DFT results

compound & space group & functional & result \\
\hline
trigonal TiTa$_{3}$C$_{2}$ & P$\bar{3}$m1 & MACE-MPA-0 (machine-learned potential) & arithmetic mean of the Voigt and Reuss shear moduli 102.9 GPa; Young's modulus (Voigt–Reuss–Hill average) 270.1 GPa; elastic stiffness coefficient c$_{11}$ 429.4 GPa; elastic stiffness coefficient c$_{12}$ 145.8 GPa; elastic stiffness coefficient c$_{13}$ 145.5 GPa; elastic stiffness coefficient c$_{33}$ 425.3 GPa \\
orthorhombic ordered Zr$_{3}$Se$_{1.5}$S$_{0.5}$ & Amm2 & rVV10 & arithmetic mean of the Voigt and Reuss shear moduli 45.65 GPa; Young's modulus (Voigt–Reuss–Hill average) 111.4 GPa; maximum phonon frequency at Γ (simulation cell) 275.3 1/cm; E$_{mix}$ (ref. Zr$_{3}$Se$_{2}$ and Zr$_{3}$S$_{2}$, both I4/mmm) 8.286 meV atom⁻¹; ν$_{H}$ 0.220; polycrystalline longitudinal sound velocity 4.537 km s⁻¹ \\